formula	space group	case	method	remark	result
Li6MoO6	R-3	-	r2SCAN	-	hole effective mass (harmonic mean over directions) 2.304 m_e; modulus of rigidity (Hill average) 47.09 GPa; VRH-averaged elastic modulus E 116.8 GPa; c11 156.2 GPa; c12 47.94 GPa
MnRuIr4	P2/m	-	PBEsol+DMFT	-	maximum dynamically screened moment of a d shell in the paramagnetic state 1.863 μB; max. d-shell μ_inst 2.679 μB; quasi-particle mass in units of the bare band mass 2.225
Fe7Pd	I4/mmm	-	HSE12s	-	electronic density of states near the Fermi level (within about 0.2 eV) 0.313 states/eV per atom; spin polarisation near the Fermi level -26.55 %; largest atomic spin magnetic moment 3.381 μB
Co3RhAl4	Im-3m	-	r2SCAN	-	VRH Poisson's ratio 0.233; aggregate compressional wave velocity VP 7.429 km s⁻¹; shear sound speed (polycrystalline) 4.381 km s⁻¹; θD^el 634.8 K
chalcopyrite silver indium sulfide	-	uniaxial strain ε = -1% along [110]	PBEsol	doubtful: the gap is so narrow that the bands may be inverted	electron band mass 0.06 m_e
V2CoNi3	P4/mmm	-	PBEsol	without LO-TO splitting	highest-frequency Γ mode without LO–TO splitting 284 1/cm
Sb2S7	P-1	-	PET-OMAD-S+D3(BJ) (machine-learned potential)	-	lowest q = 0 optical phonon frequency ν_opt (minus sign if imaginary) 36.74 1/cm
Ag3YGa2Se6	I-4	-	PET-MAD-S 1.6 (machine-learned potential)	-	bulk elastic modulus 50 GPa
IrCoPb2	P4/mmm	-	r2SCAN	-	V/N 19 Å³ per atom
Ca4CoSe5	R-3m	-	MACE-MPA-0 (machine-learned potential)	-	lowest q = 0 optical phonon frequency ν_opt (minus sign if imaginary) 56.22 1/cm
KNiO6I	P312	uniaxial strain ε = +1.2% along [0001]	vdW-DF-C09	-	hole effective mass (harmonic mean over directions) 4.088 m_e; elastic strain energy 0.305 meV/atom; uniaxial stress (tension positive) 0.554 GPa
Rh4CoSi2	R-3m	-	r2SCAN	-	shear sound speed (polycrystalline) 3.039 km s⁻¹; θD^el 427.2 K
YPdGa	P-62m	-	r2SCAN	-	heat of formation -0.9 eV/atom
Pb4SSe2Te	I-4m2	-	r2SCAN	-	heat of formation -0.6 eV/atom
Pd3Co4Ru	Cm	-	PET-OMat-S (machine-learned potential)	without LO-TO splitting	highest-frequency Γ mode without LO–TO splitting 250 1/cm
CoPtRu2Al4	P4mm	-	r2SCAN	-	electronic density of states near the Fermi level (within about 0.2 eV) 0.467 states/eV per atom; modulus of rigidity (Hill average) 108.3 GPa; VRH-averaged elastic modulus E 277.0 GPa; c11 312.1 GPa; c12 165.0 GPa; c13 139.6 GPa
MgCu3S3Te	P3m1	-	r2SCAN	-	electronic density of states near the Fermi level (within about 0.4 eV) 0.641 states/eV per atom
manganese aluminum germanide	Pmmn	moments alternating up-down-up-down	SOGGA	doubtful: it includes the strain energy of another functional's geometry	energy difference ΔE with respect to the FM-initialised solution 184.2 meV per Mn atom
HfIrNi	Cmcm	-	r2SCAN+rVV10	-	V/N 15 Å³ per atom
MnFe3N4	Pc	-	r2SCAN	-	electronic density of states near the Fermi level (within about 0.4 eV) 0.686 states/eV per atom
RhPt5Ru4	P4/mmm	-	MACE-MPA-0 (machine-learned potential)	-	bulk elastic modulus 290 GPa
CsCl-type TiRu	-	uniaxial strain ε = -1.5% along [111]	WC	-	electronic density of states near the Fermi level (within about 0.2 eV) 0.266 states/eV per atom; average Fermi velocity 6.832 10⁵ m/s; elastic strain energy 2.792 meV/atom; uniaxial stress (tension positive) -3.859 GPa
HfAuCu4	F-43m	-	PET-MAD-S 1.6 (machine-learned potential)	without LO-TO splitting	highest-frequency Γ mode without LO–TO splitting 349 1/cm
Ba4GeBr10	I4/m	-	GAM	-	electron band mass 1.71 m_e